Computed values

When Gd4Si2O7Se3 [I41/amd] is calculated with hybrid DFT (HSE06), the computed band gap is 3.1 eV.
We ran DFT (r2SCAN) on Sc6GaTe2 [P-62m] (remark: metallic, and in good metals electrons carry most of the heat) and found that its B/G ratio is 1.58, its longitudinal wave speed c_L is 5.29 km s⁻¹, its transverse acoustic velocity is 3.10 km s⁻¹, its mean sound speed is 3.44 km s⁻¹, its θ_Debye is 363 K and its minimum lattice thermal conductivity κ_min is 0.80 W/m-K.
We ran DFT (r2SCAN) on YMg2Sn2 [P4/mmm] and found that its density of states at the Fermi level is 0.35 per eV per atom.
We ran r2SCAN+rVV10 on Cu2MgSbSe4 [I-42m] and found that its avg. Bader charge (Cu) is 0.44 e, its avg. Bader charge (Mg) is 1.63 e, its avg. Bader charge (Sb) is 0.97 e and its avg. Bader charge (Se) is -0.87 e.
We ran r2SCAN+rVV10 shifted to the HSE06 gap on Cs3Mg2PaS6 [C2/m] and found that its photon energy at which the direct absorption coefficient reaches 1 μm⁻¹ is 3.56 eV, its computed E_onset − E_g is 0.21 eV, its photon energy at which the direct absorption coefficient reaches 10 μm⁻¹ is 3.71 eV, its 589 nm absorption coefficient due to k-conserving transitions is 0.00 per μm and its maximum theoretical PV efficiency for a 0.5-micrometer-thick absorber (direct absorption only) is 1.3 %.
We ran r2SCAN+rVV10 on K2BiNpS4 [P2/m] and found that its electron effective mass along [010] is 0.25 m_0, its conduction-band effective mass 7° off the bc-plane normal is 0.90 m_0 and its effective mass of electrons at an angle of 7° to the crystallographic c axis is 3.2 m_0.
We ran r2SCAN shifted to the HSE06 gap on TlInAs2O7 [P-1] and found that its n(0) is 1.83, its ε_∞ is 3.35, its n at 589 nm is 1.87, its optical birefringence (λ → ∞) is 0.016, its birefringence Δn at 589 nm is 0.017 and its Abbe number is 33.
We ran r2SCAN+U on La5NiFe4O15 [C2/m] and found that its lanthanum 5d density of states at the Fermi energy per eV per lanthanum atom is 0.001, its lanthanum 4f density of states at the Fermi energy per eV per lanthanum atom is 0.001, its nickel 3d density of states at the Fermi energy per eV per nickel atom is 0.10, its iron 3d density of states at the Fermi energy per eV per iron atom is 0.022 and its oxygen 2p density of states at the Fermi energy per eV per oxygen atom is 0.038.
When C6H16N6O10Zn [C2/c] is calculated with r2SCAN+rVV10, the closest O–H contact distance is 0.98 angstrom, the closest N–H contact distance is 1.01 angstrom, the closest C–O contact distance is 1.25 angstrom, the closest C–N contact distance is 1.33 angstrom and the closest Zn–O contact distance is 2.08 angstrom.
When AgBi2S4 [Fd-3m] is calculated with r2SCAN+rVV10, the silver 4d density of states at the Fermi energy per eV per silver atom is 0.26, the bismuth 6s density of states at the Fermi energy per eV per bismuth atom is 0.21, the bismuth 6p density of states at the Fermi energy per eV per bismuth atom is 0.030 and the sulfur 3p density of states at the Fermi energy per eV per sulfur atom is 0.65.
We ran r2SCAN+rVV10 on K2ThS3 [C2/m] and found that its avg. Bader charge (K) is 0.81 e, its avg. Bader charge (Th) is 2.37 e and its avg. Bader charge (S) is -1.33 e.
We ran DFT (r2SCAN) on Pd4Ge [P-1] and found that its elastic constant C45 is -1.3 GPa, its elastic constant C46 is 10.8 GPa and its elastic constant C56 is -2.4 GPa.
We ran r2SCAN+rVV10 on CaLa2Se4 [Fd-3m] and found that its avg. Bader charge (Ca) is 1.54 e, its avg. Bader charge (La) is 1.87 e and its avg. Bader charge (Se) is -1.32 e.
When RhZn4 [I4/m] is calculated with DFT (r2SCAN), the CIE 1976 lightness is 79, the CIE 1976 a* coordinate is -1, the b* is 5 and the C* (CIELAB color) is 5.
We ran r2SCAN shifted to the HSE06 gap on Ca3Al2N4 [P212121] and found that its photon energy at which the direct absorption coefficient reaches 1 μm⁻¹ is 3.59 eV, its computed E_onset − E_g is 0.24 eV, its photon energy at which the direct absorption coefficient reaches 10 μm⁻¹ is 3.96 eV, its 589 nm absorption coefficient due to k-conserving transitions is 0.00 per μm and its maximum theoretical PV efficiency for a 0.5-micrometer-thick absorber (direct absorption only) is 1.0 %.
When Mg2In3Bi [P-1] is calculated with DFT (r2SCAN), the electric field gradient (EFG) V_zz at bismuth nuclei is -26.1 ×10²¹ V/m², the Bi quadrupolar asymmetry parameter η_Q is 0.62, the size of the Bi NMR quadrupolar coupling C_Q is 266 MHz and the frequency of the uppermost Bi NQR line is 43.0 MHz.